a mean-field microkinetic model on r²SCAN+rVV10//rev-vdW-DF2 (worse than guessing on published processes) gives thermal ALD of NiAl on Al-terminated NiAl(100) from Ni(dmap)2, then Al(N(CH3)2)3, then H2 (doses: 10 Pa for 2 s then 100 Pa for 10 s then 100 Pa for 10 s, with 5 s purges, dmap: 1-dimethylamino-2-propoxide) (remark: this model missed its lab check; growth from the precursor alone may be false; the precursor already loosens a ligand as it lands; the model has no sink for the precursor's carbon, so any that stays limits growth; saturation is unsure, as dense layers rebuild the surface; unlimited, CVD-like growth from an endless supply of gas, off the film's composition, with solid C favoured; not yet steady) a net Al deposition per ALD cycle at 300 °C of 270 atoms/nm² and a net Ni deposition per ALD cycle at 300 °C of 46000 atoms/nm². ωB97M-V/SMD//B3LYP-D4 gives the third intermediate in the aqueous cleavage of the Si-N bond of Si(NHSiH3)2(NH2)-NHSiH3 (a cluster model of silicon nitride) by HF2⁻ with NH4⁺ (3 further explicit waters, etchant at 1 mol/L, its parts already together, associative path; at this point: adduct) a Si(central)–N(leaving) Wiberg index of 0.42, an IAO charge on the central Si atom of 1.74 e, an IAO charge on the leaving N of -0.95 e and a Si-F WBO (newly formed bond) of 0.45. r²SCAN+rVV10 predicts that SiMe3Cl adsorbed on fluorinated bixbyite Y2O3(111), with 9.3 F per nm² (associative (non-dissociative) adsorption at 0.52 nm⁻²) (remark: one of several forms of this termination; at best metastable, as a reacted form is lower in r2SCAN+rVV10) has an adsorbate net charge from Bader analysis of 0.04 e and an adsorption-induced change in vacuum level, ΔE$_{vac}$ of -0.40 eV. r²SCAN predicts that O-deficient site (V_O) with 2 Cl added, close to the a-Al$_{2}$O$_{3}$/a-InGaZnO$_{4}$ interface (0.2 Å deep in a-InGaZnO$_{4}$, measured from interface 1) (remark: one site in one model; a lower structure may be missing; its depth differs with its charge; not checked against measurements) has an E$_{B}$ (positive = exothermic binding) from 2 atomic Cl, same charge +2 on both sides of the reaction of 2.33 eV and a passivation energy gain relative to 2 free Cl atoms (positive = bound), for the Fermi level at E$_{V}$ in a-InGaZnO$_{4}$ of 2.33 eV. HSE gives a calcium substitutional on gallium next to a tin substitutional on gallium (Ca$_{\mathrm{Ga}}$–Sn$_{\mathrm{Ga}}$) in beta-gallium(III) oxide (charge +1, spin 1/2, on the Ga site with 6 O at a mean 2.00 Å and the Ga site with 6 O at a mean 2.00 Å, about C1 symmetry, nucleus: Ga with 4 O at 1.81 to 1.90 Å, 1.9 Å from the atom with the most spin) (remark: the isotropic part lacks core polarization) an isotropic hf interaction constant a of ⁶⁹Ga of -74.5 MHz and a b(⁶⁹Ga) (axial hf term, A∥ = a + 2b) of 1.91 MHz. G0W0@ωB97X-D3(BJ)//ωB97X-D3(BJ) predicts that gaseous GeEt3 (name: triethylgermanium) (remark: not checked against measurements) has an electron binding energy of occupied level 7, numbered downward from the highest with degenerate levels taken together of 13.0 eV, an electron binding energy of occupied level 8, numbered downward from the highest with degenerate levels taken together of 13.6 eV, an electron binding energy of occupied level 9, numbered downward from the highest with degenerate levels taken together of 14.4 eV, an electron binding energy of occupied level 10, numbered downward from the highest with degenerate levels taken together of 14.9 eV, an electron binding energy of occupied level 11, numbered downward from the highest with degenerate levels taken together of 15.4 eV and an electron binding energy of occupied level 12, numbered downward from the highest with degenerate levels taken together of 15.7 eV. r²SCAN ΔSCF on r²SCAN+rVV10 geometries gives a surface In atom (bonded to 4 O and F, and to Cl of the adsorbate; 1.2 Å below the adsorbate-free surface's top heavy atom) beside reacted SiMe3Cl (split into C3H9FSi (with F from the slab, with no bond to the surface) and Cl (on In)) on fluorinated bixbyite In2O3(111), with 3.4 bridging F per nm² (coverage 0.56 per nm²) (remark: its lab check passed, but had no case like this; its calibration, in a metal, may not carry over; other products may be lower) an In 3d5/2 core-level binding energy (CLBE, from the surface's pre-adsorption vacuum level, aligned to one measured peak) of 450.35 eV. r²SCAN predicts that InAlP2 (P-4m2) with Ge on 6.25% of the In sites (6.8×10²⁰ cm⁻³) (ordered alloy, periodic array of neutral dopants, at the undoped r2SCAN lattice, no spin-orbit coupling) (remark: not checked against measurements) has a separation above the conduction band edge of the valley at 0.21 of the way from Γ to Z, undoped host of 0.134 eV and a conduction valley energy at R relative to the CB edge, undoped host of 0.267 eV. r²SCAN predicts that a nitrogen substitutional on oxygen (N$_{\mathrm{O}}$) in hafnia [Pca2$_{1}$, no. 29] (charge +2, at a 3-fold site of O, C1 symmetry, atom: the defect's N, with 1 O and 2 Hf as neighbours) has an ω$_{E}$ (stiffest axis, all other atoms clamped) of 760 cm⁻¹, a second-highest vibrational wavenumber from the single-atom partial Hessian (all other atoms frozen) of 665 cm⁻¹ and a ν̃_E (softest axis, all other atoms fixed) of 343 cm⁻¹. LDA on r²SCAN+rVV10 geometries predicts that a wurtzite AlN(0001) slab between two TaC(110) contacts held at equal potential (monodomain ferroelectric 8 cation layers thick, rocksalt-structured TaC strained to be commensurate with it, sharp interfaces) (remark: not checked against measurements; an electrode reconstructed) has an internal electric field along the film normal (positive along the polarization) of -0.6 MV/cm. r²SCAN gives Sc substituting for Cu at the Σ5 (310)[001] symmetric tilt grain boundary in fcc Cu (one Sc atom per 0.20 nm² of boundary, pulled along its normal at 0 K with the lateral lattice held, 40-site bicrystal 3.6 Å across at its narrowest with boundaries 12 Å apart, strain counted from the clean bicrystal's length) a most-elongated Cu-Cu bond distance at the stress peak of 3.70 angstrom, a largest free-volume sphere radius at peak stress, measured to the nearest nucleus of 2.1 angstrom and a max. lateral slip, neighbouring atoms, at peak stress of 0.4 angstrom. r²SCAN predicts that a Ga atom (bonded to 4 O; 2.05 Å from the defect) at an O vacancy (charge 0; the missing O was bonded to 1 In and 2 Ga; nearest metals Ga at 1.6 Å, Ga at 2.1 Å, In at 2.2 Å, Ga at 3.0 Å and Ga at 3.3 Å) in a-InGaO (In:Ga = 1:5) (remark: such values missed their lab check; a learned potential made the glass) has a NQCC C_Q for Ga-71 of 16.6 MHz and an electric-field-gradient (EFG) asymmetry η of 0.73. HISS predicts that F on O's site next to a vacancy of O in α-Al2O3 [R-3c] (net spin 1 μB at charge +2 and 0 μB at charge +1) (remark: the pair isn't bound at some charges) has a configuration coordinate displacement ΔQ for the +2/+1 transition of 1.99 amu^½ Å and a peak atomic displacement for the +2/+1 charge-state pair of 0.22 angstrom. rev-vdW-DF2 gives the surface reaction SiCl$_{4}$_ad → SiCl$_{3}$_ad + Cl_ad on Si-terminated NbSi$_{2}$(10$\bar{1}$2) in the presence of 6.5 coadsorbed Br per nm² (lateral cell area: 1.53 nm²) (remark: this method missed its lab check on clean surfaces' barriers; the surface itself rearranges; the layer rearranges into a higher form than its reference, and a lower one may exist; DFT didn't follow the whole path) a forward activation barrier from the adsorbed reactant of 2.73 eV, an apparent activation energy relative to the gas-phase reactant of 2.37 eV and a ΔE$_{a}$,app (covered − clean), with gas-phase reference states of 2.33 eV. rev-vdW-DF2//r²SCAN+rVV10 gives SiMe3Cl adsorbed on fluorinated MgO(111), with 13.1 bridging F per nm² (associative (non-dissociative) adsorption at 1.09 nm⁻²) (remark: not checked against measurements) an adsorption energy, negative when adsorption is favourable of -0.26 eV. LAK on r²SCAN geometries gives an O atom (bonded to 3 In; 3.82 Å from the defect) at interstitial H (charge -1; as H on metal; nearest metals In at 1.8 Å, In at 1.9 Å, In at 3.0 Å, In at 3.1 Å and In at 3.1 Å) in a-InGaO (In:Ga = 3:1) (remark: such values missed their lab check; a learned potential made the glass; usually not the lowest form at this charge) a ¹⁷O quadrupolar coupling constant C_Q of 4.11 MHz. r²SCAN gives a Ge vacancy near the interface of SiO2 on Ge(001) (4.9 Å into the Ge from interface 1, at a site bonded to 4 Ge) (remark: one site in one model; a nearby site is lower; a lower state of another sort isn't counted; not converged with the cell's size; the same calculation in HSE06 missed its lab check) an effective electron correlation energy, U_eff, of the defect in charge state -3 of 0.27 eV. B2GP-PLYP-D3(BJ)//ωB97X-D3(BJ) gives the gas-phase dissociative electron attachment e⁻ + PH(NEtMe)2 → P(NEtMe)2⁻ + H (remark: not checked against measurements) a reaction threshold energy from thermochemistry at 0 K of 2.64 eV. HISS gives an H interstitial defect near the HfO$_{2}$–GaN(0001) interface (in the GaN layer, 2.5 Å from its Ga-polar (0001) boundary with HfO$_{2}$ (interface 1), +1 state bonded to 1 N, -1 state to 3 Ga) (remark: one site in one model; a metastable level in HSE06; the same calculation in HSE06 missed its lab check) a thermodynamic charge-state transition energy (0/-1) from the valence band top of GaN of 2.34 eV. optB88-vdW//rev-vdW-DF2 predicts that the reaction Ta((CH3)3CN)(N(CH3)2)3* → Ta(CH3C(CH2)(CH3)N)(N(CH3)2)3* + H* on N-terminated ε-TaN(10-11) (remark: this method puts whole depositions too far uphill) has a surface reaction energy ΔE, each adsorbate in its own cell of -0.75 eV. DD-r²SCAN predicts that Y on Zr's site next to a vacancy of O in HfZrO4 [Pc] (on the O site with 1 Hf + 2 Zr neighbours at a mean 2.11 Å, net spin 1 μB at charge -2 and 0 μB at charge -3) (remark: one charge is never the lowest (negative U); the pair isn't bound at some charges) has a configuration coordinate displacement ΔQ for the -2/-3 transition of 4.12 amu^½ Å and a peak atomic displacement for the -2/-3 charge-state pair of 0.37 angstrom. optB88-vdW//rev-vdW-DF2 gives Ru(Me-amd)2(CO)2 adsorbed on Ru(10-15) precovered with 5.9 Si per nm² (1.69 nm² cell, Me-amd: N,N'-dimethylacetamidinate) (remark: the same calculation in rev-vdW-DF2 missed its lab check on clean surfaces; an adsorbed state may be short-lived; the clean surface was searched harder than the layer; it binds differently on the clean surface) a coverage-induced change in adsorption energy from the clean surface (positive if weaker) of 2.86 eV. DD-r²SCAN predicts that As on Ga's site next to a vacancy of Ga in zinc-blende GaAs [F-43m] (net spin 1 μB at charge 0 and 0 μB at charge -1) has a (0/-) CTL above the VBM of 0.34 eV and a (0/-) CTL below the CBM of 1.00 eV. HSE gives a germanium substitutional on indium (Ge$_{\mathrm{In}}$) in InAl$_{3}$As$_{4}$ [P$\bar{4}$3m, no. 215] (ordered alloy) (remark: not converged with the cell's size; a lower state may be missing; a charge may not be stable; this method missed its lab check on levels) a zero-phonon line for hole capture in charge state 0 of 1.83 eV, a lattice reorganization energy λ (h⁺ capture, initial q = 0) of 0.18 eV, a mean phonon energy E$_{ph}$ for capture of a hole by the 0 charge state of 30 meV, a lower-bound estimate of the Huang–Rhys parameter S for hole trapping in charge state 0 of 6.0, a classical barrier ΔE$_{b}$ for non-radiative hole capture in the 0 charge state of 3.73 eV and an emission peak energy for radiative hole capture in charge state 0 of 1.65 eV. r²SCAN+rVV10 predicts that the reaction Si-N + H2 → Si-H + H-N of one molecule with one Si-N bond in vitreous Hf$_{2}$Si$_{2}$O$_{5}$N$_{2}$ (reactant complex, 1.69 Å bond chosen as representative, attacked site SiO_2N_2, leaving N bound to 3 Si at 120° and 151° to the reacting bond) (remark: a learned potential made the glass) has an interatomic distance from the attacked Si center to the leaving-group N of 1.69 angstrom, a distance of the molecule's attacking hydrogen atom from the attacked silicon atom of 5.02 angstrom, a distance between the molecule's attacking and transferred hydrogen atoms of 0.76 angstrom and a distance between the leaving N and the transferred H of 4.08 angstrom. DD-PBE0 on HSE06 geometries predicts that a fluorine substitutional on oxygen next to a magnesium substitutional on titanium (F$_{\mathrm{O}}$–Mg$_{\mathrm{Ti}}$) in anatase (titania) (charge 0, spin 1/2, about C2v symmetry, nucleus: O with 3 Ti at 1.92 to 2.00 Å, 2.7 Å from the atom with the most spin, mean of 4 alike) (remark: this charge is never the stable one) has an isotropic part of the ¹⁷O hyperfine tensor of -8.68 MHz, an axial component of the ¹⁷O hyperfine tensor, (A∥ − A$_{iso}$)/2 of -7.20 MHz, an e²qQ/h for ¹⁷O of -1.12 MHz and a local spin population from Voronoi analysis of 0.042 electrons. HSE predicts that a gold substitutional on zinc (Au$_{\mathrm{Zn}}$) in zincblende zinc sulphide (total magnetization (μB): 1 for q = 0, 0 for q = -1) has a (0/-) CTL above the VBM of 1.00 eV and a (0/-) CTL below the CBM of 2.38 eV. Experimentally, ZnS (phase not stated) has a defect level above the valence band of 1.2 eV (for Au, acceptor). r²SCAN-D4//rev-vdW-DF2 predicts that solid Dy(C17H29)2(BH4) (C17H29 has SMILES CC(C)(C)c1cc(C(C)(C)C)[c-](C(C)(C)C)c1) (molecular crystal, space group C2/c, 2 formula units per primitive cell) (remark: the same calculation in rev-vdW-DF2 missed its lab check on differences between like compounds) has a static energy of sublimation ΔE$_{sub}$, phonons and molecular vibrations excluded of 135.7 kJ mol⁻¹, an enthalpy of sublimation at 298 K, estimated as the static sublimation energy minus 2RT of 130.7 kJ mol⁻¹ and a D4 contribution to ΔE$_{sub}$ (static) of 104.9 kJ mol⁻¹. B2GP-PLYP-D3(BJ)//ωB97X-D3(BJ) predicts that the gas-phase ion-pair formation e⁻ + MgCp(vinyl) → Mg(vinyl)⁺ + Cp⁻ + e⁻ (remark: not checked against measurements) has a reaction threshold energy from thermochemistry at 0 K of 8.49 eV. harmonic transition-state theory on optB88-vdW//rev-vdW-DF2 gives the reaction CH4* → CH3* + H* on Ru/Si-terminated CsCl-type RuSi(110) precovered with 8.2 CH3 per nm² (lateral cell area: 0.97 nm²) (remark: the same calculation in rev-vdW-DF2 missed its lab check on clean surfaces' barriers; the barrier may be too high, as the path starts above the reactants' lowest state; the surface itself rearranges; the layer rearranges into a higher form than its reference, and a lower one may exist) a common logarithm of the reaction probability per surface collision from the gas phase at 300 °C, layer blocking not included of -18.4. HSE06 on r²SCAN geometries predicts that a Zn atom (bonded to 4 O; 2.61 Å from the defect) at interstitial H (charge +1; as a hydroxyl; nearest metals Zn at 2.5 Å, Ga at 2.5 Å, Zn at 2.6 Å, Zn at 2.9 Å and Zn at 3.1 Å) in a-GaZnO (Ga:Zn = 1:2) (remark: such values missed their lab check; a learned potential made the glass) has a nuclear quadrupole coupling constant C_Q of ⁶⁷Zn of -32.8 MHz. r²SCAN predicts that a Zn atom (bonded to 4 O; 3.23 Å from the defect) at an O vacancy holding one H (charge -1; as H on metal; the missing O was bonded to 1 Ga and 2 Zn; nearest metals Ga at 1.5 Å, Zn at 1.5 Å, Zn at 1.9 Å, Zn at 3.1 Å and Zn at 3.2 Å) in a-GaZnO (Ga:Zn = 1:5) (remark: not checked against measurements; a learned potential made the glass; it may ionize in a larger cell; metals trap two of the electrons, and in HSE06 such forms are almost never as stable as charge +1; without the cell's charged background, about 0.2 eV higher per unit of positive charge; with the core hole its sign may differ) has an initial-state Zn 1s core-level binding energy shift relative to the Zn average in the defect-free film of -0.77 eV and an initial-state contribution to the Zn 1s binding energy shift, referenced to the same atom with no defect present of -0.20 eV.